Simulation summary

revPBE gives the Sr3Hg2 (1 0 0) surface (P4/mbm, No. 127) (13.7 Å thick) (remark: doubtful) a N(E) within ~0.2 eV of E_F of 0.843 states/eV per atom.
PBE predicts that the fcc Ru (1 1 0) surface (9.4 Å thick) has a N(E) within ~0.2 eV of E_F of 1.409 states/eV per atom.
PBEsol predicts that the Zr2GaSb (0 1 0) surface (Amm2, No. 38) (3.9 Å thick) has a N(E) within ~0.2 eV of E_F of 1.300 states/eV per atom.
PBEsol predicts that the NiPt (10-10) surface (R-3m, No. 166) (3.9 Å thick) has a N(E) within ~0.2 eV of E_F of 1.806 states/eV per atom, a spin polarization P close to the Fermi level of -49.40 % and a largest local spin magnetic moment μ_spin of 0.878 Bohr magnetons.